Q: What does DFT (PBE) give for gamma-iron (remark: not the ground state)?
A: The elastic constant C12 is 150.2 GPa, the elastic constant C44 is 183.4 GPa, the largest spin moment on one atom is 1.071 μB, the Poisson's ratio (Hill average) is 0.230, the longitudinal speed of sound in a polycrystal is 6.779 km/s and the transverse speed of sound in a polycrystal is 4.014 km/s.
Experimentally, it has a C12 of 122 GPa (γ (fcc), single crystal, 1428 K, adiabatic, approximate), a C44 of 77 GPa (γ (fcc), single crystal, 1428 K, adiabatic, approximate) and an ordered moment of 0.7 μB (γ, for Fe, neutron diffraction). Experimentally, Fe (Im-3m) has a longitudinal speed of sound of 5950 m/s (polycrystal, electrolytic). Experimentally, Fe (bcc, Im-3m) has a transverse speed of sound of 3.226 km/s (polycrystal). Experimentally, Fe (α, bcc, Im-3m) has a Poisson's ratio of 0.28.

Q: What does Vashishta (force field) give for 4H-silicon carbide (P63mc) (+0.75% biaxial strain in the (0001) plane)?
A: The energy relative to the unstrained cell is 1.654 meV/atom and the mean in-plane stress, positive in tension is 3.335 GPa.